First-principles data

With DFT (PBEsol), we obtain for PbBiAu4 (F-43m) an incompressibility of 114 GPa.
Calculations on chalcopyrite copper gallium telluride with DFT (PBEsol) yield an incompressibility of 56 GPa. Experimentally, it has a bulk modulus of 44 GPa (chalcopyrite).
Calculations on CsCl-type YRh with DFT-LDA yield an incompressibility of 132 GPa.
Calculations on Ga2ScN3 (I-4m2) with DFT (PBEsol) yield an incompressibility of 170 GPa.
With DFT (PBEsol), we obtain for antifluorite Na2S (Fm-3m) an incompressibility of 30 GPa. Measurements on it find a bulk modulus of 49.4 GPa (antifluorite, isothermal, literature value used as model input).
With PET-OMat-S (machine-learned potential), we obtain for YLi2B2C (I4/mmm) an incompressibility of 80 GPa.
With SevenNet-l3i5 (machine-learned potential), we obtain for NbMoHf2N4 (I-4m2) an incompressibility of 281 GPa.
Calculations on 2H-silicon carbide (+3% biaxial strain in the (0001) plane) with DFT (PBEsol) yield an incompressibility of 178 GPa. Experiment gives unstrained SiC (β (3C), F-43m) a bulk modulus of 225 GPa (298 K, from elastic constants).
Calculations on Ga3BP4 (P-43m) with PET-OMAD-S (machine-learned potential) yield an incompressibility of 96 GPa.
With PET-OMAD-S (machine-learned potential), we obtain for Hf2CN (P4/mmm) an incompressibility of 246 GPa.
With r2SCAN meta-GGA, we obtain for cesium tin(IV) iodide (Fm-3m) an incompressibility of 10 GPa.
With DFT (PBEsol), we obtain for L12 Ir3Zr (Pm-3m) an incompressibility of 298 GPa.
Calculations on SnAgSc (F-43m) with DFT (PBEsol) yield an incompressibility of 87 GPa.
With DFT (PBEsol), we obtain for InB3N4 (P-43m) (+0.75% biaxial strain in the (001) plane) an incompressibility of 268 GPa.
With DFT (PBEsol), we obtain for Al2PtNi (P4/mmm) an incompressibility of 187 GPa.
With PET-OMAD-S (machine-learned potential), we obtain for L12 SnPt3 (Pm-3m) (at 6 GPa) an incompressibility of 230 GPa.
Calculations on Cu2YLaO4 (P2/m) with DFT (PBEsol) (remark: doubtful: it relaxed to a cell whose proportions differ from the given one's by over 8%) yield an incompressibility of 119 GPa.
Calculations on TaMo (Pm-3m) (on the lattice of WMo) with DFT (PBEsol) yield an incompressibility of 303 GPa.
Calculations on Zr2CP (P-3m1) with DFT (PBEsol) yield an incompressibility of 176 GPa.
Calculations on β-lithium nitride (+3% uniaxial strain along [1-100]) with DFT (PBEsol) yield an incompressibility of 61 GPa.
With PET-OMAD-S (machine-learned potential), we obtain for InZr3N4 (Pm-3m) an incompressibility of 220 GPa.
With DFT (PBEsol), we obtain for Cd2CaAs2 (P-3m1) an incompressibility of 56 GPa.
Calculations on ScPb3Se4 (Pm-3m) with DFT (PBE) yield an incompressibility of 51 GPa.
Calculations on InBPSb (R3m) with DFT (PBEsol) yield an incompressibility of 77 GPa.
Calculations on Ru3NbTi2 (P4/mmm) with DFT (PBEsol) yield an incompressibility of 242 GPa.
Calculations on NbVCB (R3m) with MACE-MPA-0 (machine-learned potential) yield an incompressibility of 280 GPa.
Calculations on half-Heusler CoNbSb with DFT (PBEsol) yield an incompressibility of 175 GPa.
With PET-OMAD-S (machine-learned potential), we obtain for Mo2AsN (P-6m2) an incompressibility of 254 GPa.
With DFT (PBEsol), we obtain for A15 trimolybdenum silicide an incompressibility of 269 GPa.
With PET-OMAD-S (machine-learned potential), we obtain for Ca4S3O (Pm-3m) an incompressibility of 67 GPa.
With DFT (PBEsol), we obtain for rock salt scandium arsenide an incompressibility of 93 GPa.
Calculations on IrCu (P4/mmm) with optB86b-vdW yield an incompressibility of 239 GPa.